RPBE ΔSCF on r2SCAN+rVV10 geometries gives a surface Ir atom (bonded to 9 Ir, and to 2 N of the adsorbate; 0.3 Å above the adsorbate-free surface's top heavy atom) beside the adsorbed product of the step N2H4 → NH2* + NH2* (N2H4 dissociates at its N-N bond) on pristine iridium (111) substrate (areal coverage of 0.98 per square nanometer) (remark: the product may have lower forms) an Ir 4f7/2 binding energy (referenced to the Fermi level, calibrated to one measured line) of 60.94 eV and an Ir 4f7/2 core-level shift with respect to the substrate line of 0.14 eV.